Simulation summary

We ran r²SCAN on Ca2Cu17 in R-3m and found that its bulk modulus B_0 is 117 GPa. When Ni6SbY12 in Im-3 is calculated with r²SCAN, the bulk modulus B_0 is 60 GPa. When AsPtS in Pca21 is calculated with r²SCAN, the bulk modulus B_0 is 114 GPa. We ran r2SCAN+rVV10 on Sb16Te3 in R-3m and found that its bulk modulus B_0 is 39 GPa.